- the reaction Ru(cymene)(tmm)* → Ru(cymene)* + tmm* on Ru(0001), cymene: p-cymene, tmm: trimethylenemethane: r2SCAN+rVV10//rev-vdW-DF2 (remark: this method puts whole depositions too far uphill) ΔE_r (each adsorbed species calculated separately) -3.10 eV
- the reaction CH3C* → CH3* + C* on Co/Si-terminated CoSi(100): RPBE//rev-vdW-DF2 (remark: not checked against measurements; the surface itself rearranges) ΔE_r (each adsorbed species calculated separately) 1.08 eV
- clean molybdenum (110) surface, reaction Mo(C6H6)2 → C12H11Mo* + H* (by C-H scission) at a full inhibitor layer of acetylacetone (enol) (bound by Hacac → C5H7O2* + ½ H2; 3.3 per nm²), less one molecule per cell,, surface cell area 1.54 nm²: optB88-vdW//r2SCAN+rVV10 (remark: not checked against measurements; a spectator ligand has slipped on or left its metal; a structure isn't fully relaxed) energy of the adsorbed products relative to the separated reactants 0.10 eV
- bare Cu(111), reaction HfCp(NMe2)3 → C11H22HfN3* + H* (by C-H scission; HfCp(NMe2)3 = (cyclopentadienyl)tris(dimethylamido)hafnium) at a full inhibitor layer of iodoethane (bound by EtI → C2H5* + I*; 2.7 per nm²), less one molecule per cell,, 1.48 nm² cell: r2SCAN+rVV10 (remark: not checked against measurements; a product has no bond to the surface, and might desorb) energy of the adsorbed products relative to the separated reactants -0.65 eV